DFT results

Q: What does rev-vdW-DF2 give for an ordered monolayer of the phosphonic acid C10H6F17O3P (R-PO(OH)2 → RPO3* + H2, R = 1H,1H,2H,2H-perfluorodecyl) on pristine (0001) facet of Co (molecules packed at 3.17 per nm², 1 to a cell) (remark: this kind of calculation missed its lab check)?
A: The d_SAM (top uncoated-surface atom to top adsorbate atom, excl. H) is 13.5 Å.